Simulation summary

Within DFT-r2SCAN, Ba2ZnSi in R3m is found to have a basal-plane resistivity scaling figure of merit (ρ0λ) of 35.91 10⁻¹⁶ Ω m² and a bulk resistivity × MFP, c direction of 55.86 10⁻¹⁶ Ω m².
CoCu5 in P4/mmm was studied in DFT-r2SCAN, where its lattice parameter a equals 2.489 angstrom, its cell parameter along the c axis equals 11.01 angstrom, its ρ equals 9.169 g/cm^3, its average nearest-neighbour interatomic distance equals 2.489 angstrom, its min. Co–1NN distance equals 2.489 angstrom and its maximum first-shell bond length around cobalt equals 2.550 angstrom.